When the etch step (*NH)2(*O)SiF + HF(g) + H2O(g) → (*NH)(*O)SiF2···*NH2 + H2O(g) (HF adding across the Si-N back bond, with H2O as the proton's relay; NH in place of two of the site's O neighbours) on α-cristobalite SiO2(101) with 4.9 single silanols per nm² (1.63 nm² cell) is calculated with ωB97M-V//r2SCAN+rVV10 (remark: r2SCAN+rVV10 missed its lab check on barriers; a better way to the gas may need less), the overall barrier height with desorption, max(Ej − Ei) for state j after state i is 0.94 eV.

When the etch step (*Si)2(*SiF)SiF → the surface without it + SiF2(g) (SiF2 leaving, with its neighbour's F) on Si(100)-(2×1) passivated with one F per dimer atom (two per dimer) (1.18 nm² supercell) is calculated with HSE06-D3(BJ)//r2SCAN+rVV10 (remark: r2SCAN+rVV10 missed its lab check on barriers; for the first to leave a perfect terrace; other bonds change too; the products lie above the transition state; the saddle covers only part of the step), the overall barrier height with desorption, max(Ej − Ei) for state j after state i is 4.92 eV.